| Formula | Case | Theory | Remark | Result |
|---|---|---|---|---|
| perovskite SrTiO3 with 1 Ga for Ti and 1 Nb for Ti in 4 formula units | lowest arrangement found, stress-free, space group P4 | DD-PBE0 on r²SCAN+rVV10 geometries | not checked against measurements | computed VBM–CBM gap 3.23 eV |
| Mn-doped monoclinic ZrO2 (P21/c) with Mn on 6.25% of cation sites and charge-compensating vacancies on 3.12% of O sites | fully relaxed, single Zr30Mn2O62 SQS | DFT (LDA) | not checked against measurements | computed VBM–CBM gap (counting any defect levels) 1.07 eV |